| Crystal | Symmetry | Case | Theory | Remark | Result | lab value |
|---|---|---|---|---|---|---|
| V3Ta2HfC3 | P3m1, trigonal | - | r²SCAN+SOC | - | density of states N(E) averaged over approximately EF ± 0.2 eV 0.513 states/eV per atom | - |
| Mo2Ta2CN3 | Pmm2, orthorhombic | - | r2SCAN | - | unit-cell edge length a 2.921 Å; cell parameter along the b axis 5.758 Å; c-axis length 4.994 Å; density 12.01 g cm⁻³; mean nearest-neighbour distance 2.198 Å | - |
| AlZnPO | Pca2_1, orthorhombic | - | r2SCAN | - | average volume per atom 16 A^3/atom | - |
| Mg3Sc4Zr | P4/mmm | - | PET-OMat-S (machine-learned potential) | - | enthalpy of formation 0.0 eV/atom | - |
| VCa2O4 | I4/mmm, tetragonal | on the lattice of Sr2VO4 | r2SCAN | - | density of states N(E) averaged over approximately EF ± 0.2 eV 0.274 states/eV per atom; spin polarisation of the electronic states near the Fermi level 99.54 %; largest atomic spin magnetic moment 0.870 μ_B | - |
| SnTiHf2Se8 | C2/m, monoclinic | - | rVV10 | - | enthalpy of formation -1.0 eV/atom | - |
| Zn4RuTi3 | P4/mmm, tetragonal | - | MACE-MPA-0 (machine-learned potential) | - | enthalpy of formation -0.3 eV/atom | - |
| Sn4Ag2Pd | R-3m, rhombohedral | - | BEEF-vdW | - | enthalpy of formation -0.1 eV/atom | - |
| Be2ZnSSe2 | Cmc21 | - | TPSS | - | calculated lowest direct band-gap energy E_dir 3.536 eV | - |
| Pt3Ta2 | Fmmm, orthorhombic | - | PBEsol | - | density of states N(E) averaged over approximately EF ± 0.4 eV 0.580 states/eV per atom; largest normal-mode wavenumber at the simulation cell's Brillouin-zone center 205.6 cm^-1 | - |
| B4AsP3 | Cm, monoclinic | - | LDA | - | electron effective mass 0.34 m₀ | - |
| BaMg3Se4 | Pm-3m | - | vdW-DF3-opt1 | - | shear modulus (VRH average) 31.17 GPa; Hill-averaged Young's modulus 78.08 GPa; Poisson's ratio from the Hill-averaged bulk and shear moduli 0.252; longitudinal wave speed cL in a polycrystal 4.693 km/s; transverse wave speed cT in a polycrystalline solid 2.701 km/s; Debye temperature from elastic constants 303.2 K | - |
| Cs2Sb2SeTe3 | P1 | - | MACE-MPA-0 (machine-learned potential) | - | shear modulus (VRH average) 3.22 GPa; Hill-averaged Young's modulus 8.39 GPa; Poisson's ratio from the Hill-averaged bulk and shear moduli 0.303; longitudinal wave speed cL in a polycrystal 1.653 km/s; transverse wave speed cT in a polycrystalline solid 0.879 km/s; Debye temperature from elastic constants 80.26 K | - |
| silver orthothiophosphate | I-42m, tetragonal | - | r2SCAN | - | electron effective mass 0.23 m₀ | - |
| Al2TiMg5 | C222, orthorhombic | - | EAM (force field) | doubtful: it relaxed to a cell whose proportions differ from the given one's by over 8% | average volume per atom 20 A^3/atom | - |
| Ti2N2O | I4/mmm, tetragonal | - | PBEsol | - | shear modulus (VRH average) 44.15 GPa; Hill-averaged Young's modulus 122.4 GPa; C11 221.9 GPa; C12 185.3 GPa; C13 137.2 GPa | - |
| Ni2PtSi4 | R-3m, rhombohedral | at 3 GPa | MACE-MPA-0 (machine-learned potential) | - | lowest optical-branch frequency at the BZ center (negative for an imaginary mode) 81.16 cm^-1 | - |
| C | Fd-3m | +1.2% biaxial strain in the (110) plane | CAM-B3LYP | - | calculated lowest direct band-gap energy E_dir 9.855 eV; E_strained − E_unstrained 6.297 meV/atom; mean in-plane stress (negative in compression) 15.07 GPa | unstrained C (diamond, Fd-3m): smallest direct gap = 7.4 eV (298 K) |
| rubidium bisulfide | R3m, rhombohedral | at 3 GPa | PBEsol | - | ΔH relative to Cmcm 15.53 meV/atom | - |
| Bi2Sr2O7 | Imma, orthorhombic | -0.5% biaxial strain in the (010) plane | PBEsol | without LO-TO splitting | highest optical phonon frequency at Γ 664 cm^-1 | - |
| Ti2Si | I4/mcm | - | r²SCAN+D3(BJ)+SOC | - | enthalpy of formation -0.8 eV/atom | - |
| InScY2N4 | Cmmm, orthorhombic | -1% uniaxial strain along [010] | SevenNet-l3i5 (machine-learned potential) | - | average volume per atom 14 A^3/atom | - |
| Ga3Al3Ni4Ta2 | I4/mmm, tetragonal | - | r2SCAN | - | density 9.247 g cm⁻³; mean nearest-neighbour distance 2.530 Å; unit-cell edge length a 4.037 Å; c-axis length 19.54 Å; mean distance d_avg of the 12 nearest atoms from the Ta site 2.849 Å | - |
| LiAu3Y4 | P4/mmm, tetragonal | -1.2% biaxial strain in the (001) plane | HSE06 | - | average volume per atom 23 A^3/atom | - |
| Cd2CaK2Te4 | C2/m, monoclinic | - | SOGGA11 | - | enthalpy of formation -1.0 eV/atom | - |
| In2La2SiGe3 | P3m1, trigonal | - | PBEsol | - | calculated electronic band gap 0.0 eV | - |
| CuNbHf | P4/nmm, tetragonal | - | RPA@r²SCAN | doubtful: it includes the strain energy of another functional's geometry | enthalpy of formation -0.1 eV/atom | - |
| KSrSb | P63/mmc | - | PBE0-1/3 | - | calculated electronic band gap 2.0 eV | - |
| Si2GeSn | Fmm2, orthorhombic | at 2 GPa | TASK | - | calculated lowest direct band-gap energy E_dir 0.647 eV | - |
| InRu3Nb2 | P4/mmm, tetragonal | - | r2SCAN | - | (ρλ)_c 98.32 10⁻¹⁶ Ω m² | - |
| GaFe5 | C2/m, monoclinic | +1.6% uniaxial strain along [010] | PBEsol+DMFT | - | maximum dynamically screened moment of a d shell in the paramagnetic state 1.985 μ_B; largest instantaneous d-shell magnetic moment 2.438 μ_B | - |
| HgCdSeTe | Pm, monoclinic | - | r2SCAN | - | mean interatomic distance between selenium and its 4 nearest neighbouring atoms 2.697 Å | - |